## monoclinic Na$_{2}$K$_{4}$TeO$_{6}$ in P2$_{1}$/c
r2SCAN+rVV10 results
total magnetic moment per atom: 0.00 μB per atom

## Ca2Ga2Br in P63/mmc
rev-vdW-DF2 results
total magnetic moment per atom: 0.00 μB per atom

## cubic ordered In$_{0.25}$Al$_{0.75}$P in P$\bar{4}$3m
r2SCAN results
total magnetic moment per atom: 0.00 μB per atom

## normal spinel Ga$_{2}$CoO$_{4}$
r2SCAN results
total magnetic moment per atom: 0.00 μB per atom

## rhombohedral Gd$_{4}$SiS$_{3}$ in R$\bar{3}$m
r2SCAN results
total magnetic moment per atom: 0.00 μB per atom

## Cd3GaO4 in I-42m
r2SCAN results
total magnetic moment per atom: 0.00 μB per atom

## CuTiO3 in P-1
r2SCAN+U results
total magnetic moment per atom: 0.00 μB per atom

## rhombohedral Sr$_{6}$CaHfB$_{6}$O$_{18}$ in R$\bar{3}$
r2SCANh results
total magnetic moment per atom: 0.00 μB per atom

## trigonal V$_{2}$NH in P$\bar{3}$m1
r2SCAN results
total magnetic moment per atom: 0.00 μB per atom

## perovskite BiSrO$_{3}$
r2SCAN results
total magnetic moment per atom: 0.00 μB per atom

## tetragonal Ga$_{2}$MnS$_{4}$ in I$\bar{4}$
r2SCAN+rVV10 results
total magnetic moment per atom: 0.00 μB per atom

## triclinic V$_{4}$Ga$_{2}$O$_{11}$ in P$\bar{1}$
r2SCAN+U results
remark: the magnetic order is undecided
total magnetic moment per atom: 0.24 μB per atom

## tetragonal Mo$_{2}$Ta in I4/mmm
optB86b-vdW results
total magnetic moment per atom: 0.00 μB per atom

## orthorhombic ZnAg$_{2}$Ba$_{6}$ in Fmmm
r2SCAN results
total magnetic moment per atom: 0.00 μB per atom

## orthorhombic Cr$_{5}$B$_{6}$ in Cmmm
r2SCAN results
total magnetic moment per atom: 0.00 μB per atom

## orthorhombic MoLa$_{2}$N$_{3}$ in Immm
r2SCAN results
total magnetic moment per atom: 0.00 μB per atom

## orthorhombic Th$_{2}$Ge$_{3}$Sb in Cmmm
r2SCAN results
total magnetic moment per atom: 0.00 μB per atom

## rhombohedral Al4C3 in R-3m
r2SCAN+rVV10 results
total magnetic moment per atom: 0.00 μB per atom

## monoclinic SnCdCu$_{2}$TeS$_{3}$ in Cm
HSE06 results
total magnetic moment per atom: 0.00 μB per atom

## Lu2W3O12 in Pbcn
r2SCAN results
total magnetic moment per atom: 0.00 μB per atom

## TiVSnC in P63mc
PBEsol results
total magnetic moment per atom: 0.00 μB per atom

## rhombohedral Ta$_{4}$Rb$_{2}$O$_{11}$ in R$\bar{3}$c
r2SCANh results
total magnetic moment per atom: 0.00 μB per atom

## Sc2SbO in Pmmn
r2SCAN results
total magnetic moment per atom: 0.00 μB per atom

## orthorhombic In$_{3}$CuSb$_{2}$Te$_{2}$ in Fmm2
r2SCANh results
total magnetic moment per atom: 0.00 μB per atom